Computed values

* bare W(110) slab, reaction [C5H4N]* + Ru(tmm)(CO)3 → [C5H4N]Ru(tmm)(CO)2* + CO (Ru(tmm)(CO)3 = tricarbonyl(trimethylenemethane)ruthenium) at a full inhibitor layer of pyridine (bound by pyridine → C5H4N* + ½ H2; 4.7 per nm²), less one molecule per cell,, at a gas pressure of 10 Pa, in a 1.48 nm² simulation cell: transition-state theory on rev-vdW-DF2//r2SCAN+rVV10 (remark: not checked against measurements; a structure isn't fully relaxed; an upper limit; from a constrained structure, not a true saddle; the true top may be higher; with estimated vibrations) lg(k/s⁻¹) for the reaction starting from the adsorbed state, 250 °C -0.2
* amorphous Al2O3 with 7.2 OH per 100 Å² of surface, reaction [C6H5N]H* + MoO2(acac)2 → [C6H5N]MoO2(acac)* + Hacac (MoO2(acac)2 = bis(acetylacetonato)dioxomolybdenum) at a full inhibitor layer of aniline (bound by aniline + OH* → C6H6N* + H2O; 4.5 per nm²), less one molecule per cell,, at a gas pressure of 10 Pa, in a 1.11 nm² simulation cell: transition-state theory on rev-vdW-DF2//r2SCAN+rVV10 (remark: not checked against measurements; one patch of a glass that a learned potential made; the slab has a lower form; with estimated vibrations) log10 of the reverse rate constant in s⁻¹ at 250 °C -0.8, base-10 logarithm of the reactive sticking coefficient, 250 °C -17.6
* Mo(110) with a (2×1) overlayer of 0.5 ML O in threefold hollow sites, reaction Ru(tmm)(CO)3 → Ru(tmm)(CO)2* + CO* (Ru(tmm)(CO)3 = tricarbonyl(trimethylenemethane)ruthenium) at a full inhibitor layer of butanethiol (bound by BuSH → C4H9S* + ½ H2; 5.0 per nm²), at a gas pressure of 10 Pa, in a 1.82 nm² simulation cell: transition-state theory on r2SCAN+rVV10 (remark: not checked against measurements; a higher saddle may lie on the way; with estimated vibrations) activation energy of the reaction from the adsorbed state, from the local Arrhenius slope at 250 °C 3.13 eV, log10 A (s⁻¹), reaction from the adsorbed state, 250 °C 12.4, lg(k/s⁻¹) for the reaction starting from the adsorbed state, 250 °C -17.8, log10 of the reverse rate constant in s⁻¹ at 250 °C -2.6, base-10 logarithm of the reactive sticking coefficient, 250 °C -31.1
* bare Co(0001) slab, H2O adsorbed on a full inhibitor layer of (dimethylamino)trimethylsilane (bound by SiMe3(NMe2) → SiC5H14N* + ½ H2; 2.0 per nm²), at a gas pressure of 10 Pa, in a 1.47 nm² simulation cell: transition-state theory on r2SCAN+rVV10 (remark: this method missed its lab check on layers' densities and losses) log10 θ_eq of the intact molecule at 250 °C, neglecting reactions -6.3
* amorphous Si2N2O with surface coverages of 1.7 nm⁻² for NH2, 3.4 nm⁻² for OH and 3.4 nm⁻² for NH, tetrakis(tert-butoxo)hafnium adsorbed, 1.18 nm² of surface per supercell: optB88-vdW//r2SCAN+rVV10 (remark: not checked against measurements; a lower, reacted state exists; crowded by its periodic images; one patch of a glass that a learned potential made; the slab has a lower form) molecular ΔE_ads (negative for binding) -1.61 eV
* bare Cu(111) slab, bis(cyclopentadienyl)dimethylhafnium adsorbed on a full inhibitor layer of 3-hexyne (bound by hexyne → C6H9* + ½ H2; 2.7 per nm²), 1.48 nm² of surface per supercell: r2SCAN+rVV10 (remark: not checked against measurements) molecular ΔE_ads (negative for binding) -0.58 eV
* wurtzite CoO(0001) with 5.7 bridging OH per nm² (a model of cobalt's native oxide), carrying the product of Ru(dmbd)(CO)3 → Ru(dmbd)(CO)2* + CO, reaction Ru(dmbd)(CO)2* + H2 → Ru(dmbd)(CO)2(H2) (which leaves the surface), 1.40 nm² cell, gas at 10 Pa: transition-state theory on HSE06-D3(BJ)//r2SCAN+rVV10 (remark: not checked against measurements; other bonds change too) log10 of the reverse rate constant in s⁻¹ at 250 °C 2.1, activation energy from the local Arrhenius slope for gaseous product desorption at 250 °C 1.20 eV, log10 of the desorption rate constant of the gaseous product in s⁻¹ at 250 °C 6.6
* bare TiN(100), TiBr4 adsorbed on a full inhibitor layer of butanethiol (bound by BuSH → C4H9S* + ½ H2; 5.6 per nm²), 1.78 nm² cell: r2SCAN+rVV10 (remark: not checked against measurements; the reference layer relaxed to a lower form) molecular ΔE_ads (negative for binding) -0.41 eV
* amorphous SiO2 with 4.1 OH per nm², reaction O-H* + Ru(EtCp)2 → O-Ru(EtCp)* + EtCpH (Ru(EtCp)2 = bis(ethylcyclopentadienyl)ruthenium) at a full inhibitor layer of benzoic acid (bound by PhCOOH + OH* → C7H5O2* + H2O; 3.4 per nm²), 1.45 nm² cell, gas at 10 Pa: transition-state theory on r2SCAN+rVV10 (remark: not checked against measurements; from a constrained structure, not a true saddle; one patch of a glass that a learned potential made; the slab has a lower form; with estimated vibrations) lg(k/s⁻¹) for the reaction starting from the adsorbed state, 250 °C -56.5
* amorphous HfO2 with 6.7 OH per nm², HfCl4 adsorbed on a full inhibitor layer of benzoic acid (bound by PhCOOH + OH* → C7H5O2* + H2O; 5.0 per nm²), less one molecule per cell,, 1.19 nm² cell: transition-state theory on r2SCAN+rVV10 (remark: not checked against measurements; one patch of a glass that a learned potential made; with estimated vibrations) Arrhenius desorption activation energy of the intact molecule at 250 °C 0.41 eV, log10 of the prefactor of molecular desorption in s⁻¹ at 250 °C 16.5, log10 of the molecular desorption rate constant in s⁻¹ at 150 °C 11.5, log10 of the molecular desorption rate constant in s⁻¹ at 250 °C 12.5, log10 of the molecular desorption rate constant in s⁻¹ at 350 °C 13.1
* disordered RuO2 layer on Ru(0001), with 3.8 OH per nm² (a model of ruthenium's native oxide), bis(ethylcyclopentadienyl)ruthenium adsorbed on a full inhibitor layer of bis(dimethylamino)dimethylsilane (bound by SiMe2(NMe2)2 + H* → SiC4H12N* + C2H7N; 1.9 per nm²), less one molecule per cell,, 1.57 nm² cell: rev-vdW-DF2//r2SCAN+rVV10 (remark: not checked against measurements; its electronic state is in doubt; one patch of a glass that a learned potential made) molecular ΔE_ads (negative for binding) -0.84 eV
* bare Ru(0001) slab, reaction Ir(acac)3 → C15H20IrO6* + H* (by C-H scission; Ir(acac)3 = tris(acetylacetonato)iridium) at a full inhibitor layer of (dimethylamino)trimethylsilane (bound by SiMe3(NMe2) → SiC5H14N* + ½ H2; 1.9 per nm²), less one molecule per cell,, at a gas pressure of 10 Pa, in a 1.57 nm² simulation cell: transition-state theory on r2SCAN+rVV10 (remark: not checked against measurements; assumes that the H is carried off; with estimated vibrations) log10 of the net rate per site in s⁻¹ at 150 °C, ignoring competing reactions 4.1, log10 of the net rate per site in s⁻¹ at 250 °C, ignoring competing reactions 4.0, log10 of the net rate per site in s⁻¹ at 350 °C, ignoring competing reactions 4.0